DFT results

We ran SevenNet-0 (machine-learned potential) on ordered In1.5Al0.5Se3 in R3 (remark: without LO-TO splitting) and found that its highest optical phonon frequency at Γ is 245 cm^-1.

We ran EAM (force field) on AgAl6CuTi4 in C2/m (remark: doubtful: it relaxed to a cell whose proportions differ from the given one's by over 8%) and found that its modulus of rigidity (Hill average) is 25.80 GPa, its Young's modulus (Voigt–Reuss–Hill average) is 68.85 GPa, its ω_max(Γ) of the simulation cell is 304.6 cm^-1, its ΔH_mix relative to Ti2AgAl3 (Cmmm) and Ti2CuAl3 (Cmmm) is 3.077 meV per atom, its νH is 0.334 and its polycrystalline longitudinal sound velocity is 4.912 km/s.

We ran LDA on Sc2LaNi in P4mm and found that its cell volume per atom is 21.4 Å3/atom.

We ran MACE-MPA-0 (machine-learned potential) on ordered AlAs0.4Sb0.6 in R-3m and found that its cell volume per atom is 21.4 Å3/atom.

We ran LDA on Al3NbRh2 in P4/mmm (+2% isotropic strain within the (001) plane) (remark: without LO-TO splitting) and found that its highest optical phonon frequency at Γ is 392 cm^-1.

When MoSiV2 in Ama2 is calculated with LDA, the theoretical energy gap is 0.00 eV.

When Pd4Ru2Sc3Zr3 in I4/mmm (+0.8% isotropic strain within the (110) plane) is calculated with PBEsol, the lowest Γ-point phonon frequency excluding acoustic modes (imaginary reported as negative) is 71.11 cm^-1.

We ran HSE06 on CMgY3 in Pm-3m (remark: without LO-TO splitting) and found that its highest optical phonon frequency at Γ is 260 cm^-1.

When Sr2MnHgO2Se2 in Cm is calculated with r2SCAN+rVV10, the net magnetic moment μ is 0.00 μ_B/atom.

We ran PET-MAD-S 1.6 (machine-learned potential) on Cu2S4SiSr in I-42m and found that its elastic stiffness constant C44 is 27.96 GPa, its νH is 0.348, its polycrystalline longitudinal sound velocity is 4.888 km/s, its isotropic aggregate VS is 2.358 km/s and its elastic Debye temperature θD is 292.6 K.

We ran PET-MAD-S 1.6 (machine-learned potential) on As2CuPtSr2 in P-6m2 and found that its cell volume per atom is 23.2 Å3/atom.

We ran r²SCAN on CaO6SiTe in P-6c2 (+4.5% [0001] uniaxial strain) and found that its lowest Γ-point phonon frequency excluding acoustic modes (imaginary reported as negative) is 54.98 cm^-1, its one-third of the trace of the high-frequency dielectric tensor is 3.142, its long-wavelength index of refraction (isotropic average) is 1.773 and its birefringence (ne − no) is -0.136.

In experiments on unstrained GeMn3 (D0_22, I4/mmm), the saturation moment per atom is 0.23 μB (298 K, composition Mn3.4Ge). When L12 GeMn3 in Pm-3m (+2% isotropic strain within the (001) plane) is calculated with PBEsol+SOC, the net magnetic moment μ is 1.81 μ_B/atom.

When PtAl3 in P21/m is calculated with PBEsol, the cell volume per atom is 15.5 Å3/atom.

When MgPb2Zn2Se5 in I-4m2 is calculated with HSE06 (remark: without LO-TO splitting), the highest optical phonon frequency at Γ is 304 cm^-1.

We ran r²SCAN on LaPrPt10 in Immm and found that its net magnetic moment μ is 0.17 μ_B/atom.

When Ba2CaRuSe6 in I4/m is calculated with PBEsol, the net magnetic moment μ is 0.02 μ_B/atom.

When AsB5N2P2 in I-4m2 is calculated with PET-OMat-S (machine-learned potential), the elastic stiffness constant C44 is 175.4 GPa, the νH is 0.173, the empirical-model Hv is 24.15 GPa, the polycrystalline longitudinal sound velocity is 10.41 km/s, the isotropic aggregate VS is 6.545 km/s and the elastic Debye temperature θD is 1005 K.

We ran r²SCAN on Ni2YZn in P63/mmc and found that its ρ is 6.975 g/cm^3, its average nearest-neighbor distance is 2.501 angstrom, its lattice parameter along the a axis is 4.107 angstrom, its unit-cell edge length c is 8.856 angstrom and its mean distance between the zinc site and the 6 closest atoms is 2.426 angstrom.

When AuGeIn2Sr in I4mm (+1% [110] uniaxial strain) is calculated with OFR2, the theoretical energy gap is 0.00 eV.

We ran AM05 on CNV4 in P-3m1 and found that its cell volume per atom is 10.4 Å3/atom.

We ran PBEsol on AuNiPt4 in P4/mmm and found that its isotropic aggregate VS is 1.858 km/s and its elastic Debye temperature θD is 255.3 K.

We ran r2SCAN+SOC on C3N3NbTi5 in P4mm and found that its theoretical energy gap is 0.00 eV.

When Be4CdSSe4 in I-4m2 is calculated with PBEsol, the lowest Γ-point phonon frequency excluding acoustic modes (imaginary reported as negative) is 48.69 cm^-1.

When Ag3AsSe4 in P-43m (-1.6% isotropic strain within the (111) plane) is calculated with BLYP, the cell volume per atom is 29.3 Å3/atom.

When Si2VW2 in P4/mbm is calculated with SevenNet-0 (machine-learned potential), the cell volume per atom is 14.3 Å3/atom.

We ran r²SCAN on AlAuNb in P63/mmc and found that its density of electronic states g(E) within roughly 0.2 eV on either side of the Fermi level is 0.592 states/eV per atom, its unscreened plasma energy averaged over polarisation directions is 3.244 eV, its intraband plasma frequency ωp (E ∥ ab) is 2.898 eV, its Drude plasma frequency for light polarized along c is 3.844 eV, its ρ × λ (directional average) is 16.96 10⁻¹⁶ Ω m² and its in-plane ρ0 × λ (⊥ c) is 20.79 10⁻¹⁶ Ω m².

We ran HSE06 on Lu2Mn3NiSi4 in C222 and found that its theoretical energy gap is 0.00 eV.

When AlAu4InSc6 in I4/mmm is calculated with HISS, the density of electronic states g(E) within roughly 0.4 eV on either side of the Fermi level is 0.410 states/eV per atom.

We ran r²SCAN on ordered AlP0.8As0.2 in Imm2 (remark: without LO-TO splitting) and found that its highest optical phonon frequency at Γ is 453 cm^-1.

When Ga2InSeTe2 in Cm (+3% isotropic strain within the (001) plane) is calculated with HSE06+D3(BJ), the theoretical smallest valence-to-conduction band gap at the same k-point is 1.662 eV.

When BiO6Ra2Y in C2/m is calculated with LDA (remark: doubtful), the directionally averaged hole effective mass (harmonic mean) is 3.061 m0.